Simulation summary

| Crystal | Symmetry | System | Method | Remark | Result |
|---|---|---|---|---|---|
| RbK2V3O8 (rubidium potassium vanadium oxide) | No. 164 | - | r²SCAN | - | largest spin moment on one atom 1.730 μB |
| SrCaCr2O5 (strontium calcium chromium oxide) | No. 47 | - | HSEsol | not the ground state | largest spin moment on one atom 2.726 μB |
| CsRb3Co2O4 (cesium rubidium cobalt oxide) | No. 2 | - | r²SCAN | - | largest spin moment on one atom 2.420 μB |
| KCrO2 | C2/m | +2% biaxial strain in the (100) plane | GGA-PBEsol | - | largest spin moment on one atom 2.605 μB; energy relative to the unstrained cell 6.093 meV/atom; mean in-plane stress, positive in tension 4.242 GPa |
| MgGd2TiO6 (magnesium gadolinium titanium oxide) | No. 14 | - | PBE+U | - | largest spin moment on one atom 6.840 μB |
| Eu-Ni-Cu compound Eu2Ni5Cu5 | No. 47 | - | PBE+U | - | largest spin moment on one atom 6.710 μB |
| La2TiCrO7 (lanthanum titanium chromium oxide) | No. 36 | - | PBE+U | - | largest spin moment on one atom 2.060 μB |
| TiHf2NbO8 (titanium hafnium niobium oxide) | No. 3 | uniaxial strain ε = -1.5% along [010] | vdW-DF-cx | - | largest spin moment on one atom 0.404 μB |
| Cr2I2ClBr3 | - | sheet, biaxially strained in plane by -0.5% | PBEsol+U | - | largest spin moment on one atom 3.195 μB |
| MgNiCr4O8 (magnesium nickel chromium oxide) | No. 216 | +3.6% biaxial strain parallel to (111), zero out-of-plane strain | GGA-PBEsol | doubtful: a reported test of magnetic order or of stability may not show what is said of it | largest spin moment on one atom 2.389 μB |
| BaFe2TiO6 | R3 | - | GGA-PBE | - | largest spin moment on one atom 3.521 μB; hole mass (harmonic mean over directions) 1.832 m_e |
| FeSi (iron silicide) | No. 225 | - | HSE | not the ground state | largest spin moment on one atom 2.917 μB |
| VAl3O6 | R3 | - | GGA-PBE | - | largest spin moment on one atom 1.825 μB |
| Fe5CrO8 (iron chromium oxide) | No. 10 | - | PBE+U | - | largest spin moment on one atom 4.250 μB |
| CdCoO2 (cadmium cobalt oxide) | No. 115 | - | GGA-PBE | - | largest spin moment on one atom 2.219 μB |
| Ir9Ni3C5 (iridium nickel carbide) | No. 189 | - | GGA-PBE | - | largest spin moment on one atom 0.730 μB |